Crystal & System & Method & V–H distance (center to ligand) [Å] & V–N distance (center to ligand) [Å] & H-V-N bond angle [deg] & Bond angle ∠(N–V–N) [deg] \\
\hline
gaseous VH(NHMe)3⁺ & singlet, cation of: hydridotris(methylamido)vanadium & ωB97X-D3(BJ) & 1.590 & 1.763 & 99 & 118 \\